Computed values

Calculations on a Sc-for-Hf substitution complexed with a Ta-for-Hf substitution in ferroelectric orthorhombic hafnium dioxide (charge -1, spin 1/2, about C1 symmetry, nucleus: Hf with 7 O at 2.04 to 2.25 Å, 3.51 Å from the atom with the most spin) with PBEsol on HSE06 geometries (remark: hardly checked against measurements for such a metal; the electron may be partly the host's own; the isotropic part lacks core polarization) yield an isotropic component of the ¹⁷⁷Hf hyperfine tensor of 8.00 MHz and a dipolar ¹⁷⁷Hf hyperfine coupling constant T (A∥ = a_iso + 2T) of -0.27 MHz.